Simulation summary

crystal, space group, system, method, result
SnSi₂Ge₃, I4̄m2, "(001) biaxial strain, ε = +2%", DFT-PBEsol, lattice constant a 4.125 angstrom; unit-cell parameter c 16.91 angstrom; theoretical density 4.533 g cm⁻³; average distance from each atom to its closest neighbor 2.472 angstrom; min. Ge–1NN distance 2.443 angstrom; longest center-to-vertex distance in the Ge coordination polyhedron 2.606 angstrom
Y₂Ni₂BiSb, R3m, "(0001) biaxial strain, ε = -1.5%", DFT-PBEsol, lattice constant a 4.408 angstrom; unit-cell parameter c 22.20 angstrom; theoretical density 8.346 g cm⁻³; average distance from each atom to its closest neighbor 2.703 angstrom; min. Y–1NN distance 2.687 angstrom; longest center-to-vertex distance in the Y coordination polyhedron 3.155 angstrom
ScGa2In3N6, C2/m, +1% uniaxial strain along [001], DFT-r2SCAN, lattice constant a 5.508 angstrom; unit-cell parameter b 9.529 angstrom; unit-cell parameter c 5.573 angstrom; theoretical density 7.388 g cm⁻³; average distance from each atom to its closest neighbor 2.200 angstrom; min. Ga–1NN distance 2.165 angstrom
LiRh3Ni2O8, Cm, -, PBE+U, lattice constant a 10.17 angstrom; unit-cell parameter b 6.163 angstrom; unit-cell parameter c 5.947 angstrom; angle β between the conventional lattice vectors a and c 124.0 deg